Computed values

VTa₇C₈ (space group P1̄, No. 2), neutral tantalum vacancy (Vac_{Ta}) (site 4 of 4), vs. pure elements, 32 atoms/cell | r2SCAN+SOC (remark: doubtful: it includes the strain energy of another functional's geometry) | E_f 4.37 eV
Ni6Zn2Ge, (10-10) film, about 12 Å thick (on the ordered crystal's own axes) | vdW-DF3-opt1 | work function 5.07 eV
Bi₂CaS₄, two-dimensional crystal | DFT-HSE06 | a 4.029 Å | thickness d from the bottommost to the topmost atom 9.843 Å
Ga₂Al₃N₃As₂ (space group C2, No. 5) | DFT-r2SCAN | hole eff. mass (directional harmonic avg.) 2.048 m₀ | ΔH_mix relative to Ga₅N₃As₂ (C2) and Al₅N₃As₂ (C2) 35.80 meV atom⁻¹
GaCuPd (space group I4mm, No. 107) | DFT (LDA) | theoretical band-gap energy 0.00 eV
TlKO (space group C2/m, No. 12) | DFT (LDA) | theoretical minimum vertical band gap 1.605 eV
WTa₂(112̄0) surface (space group P3̄m1, No. 164), 9.1 Å thick film | r2SCAN+SOC | work function 4.79 eV
SiGe (space group P63mc), neutral Si vacancy (site 1 of 3), 36-atom cell, Ge-rich | TM (remark: doubtful: it includes the strain energy of another functional's geometry) | E_f 2.32 eV
AgPdPtB (space group R3m, No. 160) | PET-OMAD-S (machine-learned potential) | bulk elastic modulus 129 GPa
Nb₂Na₂Se₃S(112̄0) surface (space group P3m1, No. 156), 8.7 Å thick film | WC | theoretical band-gap energy 0.43 eV
AlCoV₂ (space group I4/mmm, No. 139), neutral vanadium vacancy (Vac_{V}) (next to 4 Al, 2 Co and 8 V), vs. pure elements, 32 atoms/cell | DFT-PBEsol | E_f 2.48 eV
Ir₂SnO₆ (space group C2/m, No. 12) | rev-vdW-DF2 | theoretical band-gap energy 0.00 eV
AlIn₂As₃ (space group Pm, No. 6) | DFT-PBEsol | theoretical largest spacing between adjacent energy levels near the Fermi level 0.246 eV | theoretical ε(lowest unoccupied) − ε(highest occupied) 0.246 eV
CoB₂SnO₆ (space group R3̄, No. 148), oxygen-site fluorine (F_{O}), substituted fraction x = 1/18 | r2SCAN+rVV10 | net spin magnetic moment per cell 8 μB | largest single-site spin moment (m_max) 2.488 μB
GaZnRu₂Sc₄ (space group R3̄m, No. 166), zinc-site aluminum (Al_{Zn}), substituted fraction x = 1/4 | DFT-r2SCAN | N(E) within ~0.4 eV of EF 0.503 states/eV per atom
anticotunnite dilithium oxide(0 0 1) surface, 11.7 Å thick film | DFT-HSE06 | surface energy 0.62 J/m²